DFT results

Hf15Ti47TaSi (Pm)
functional: r²SCAN
shear elastic modulus: 43 GPa
elastic modulus: 115 GPa

CaTaN2 (P63/mmc)
functional: r²SCAN
remark: the magnetic order is undecided
largest site-resolved magnetic moment: 0.21 Bohr magnetons
volume magnetization μ$_{0M}$: 0.14 T
spin polarization ratio at the Fermi energy (absolute value): 33 %
magnetic energy difference ΔE = E$_{other}$ − E$_{FM}$ (lowest-energy other order): 3 meV per magnetic atom

CaPtSiO5 (Pbam)
functional: r²SCAN
theoretical VBM–CBM gap: 1.86 eV

HfMo$_{6}$S$_{14}$Cl$_{12}$(11$\bar{2}$0) (R$\bar{3}$m)
functional: r²SCAN+D4
ionization potential: 6.77 eV

Sr$_{3}$SbO (Pm$\bar{3}$m)
functional: r²SCAN
shear elastic modulus: 27 GPa
elastic modulus: 68 GPa

Rb2ZrTi2O7 (P21/m)
functional: r²SCAN
bulk modulus B$_{0}$: 79 GPa

NaY$_{11}$C$_{6}$ (Cm)
functional: r²SCAN
E$_{form}$: -0.31 eV atom⁻¹

La$_{12}$AgTa$_{3}$O$_{28}$ (P2/m)
functional: r²SCANh
E$_{form}$: -3.36 eV atom⁻¹